First-principles data

| compound | space group | system | theory | ⁶⁹Ga quadrupole coupling constant [MHz] | net spin within the atom's Voronoi cell [electrons] |
|---|---|---|---|---|---|
| wurtzite GaN | P63mc | Fe on Ga's site next to interstitial Be, charge +2, spin 5/2, about Cs symmetry, nucleus: Ga with 4 N at 1.93 to 1.95 Å, 3.2 Å from the atom with the most spin | DD-PBE0 on HSE06 geometries | -5.87 | 0.012 |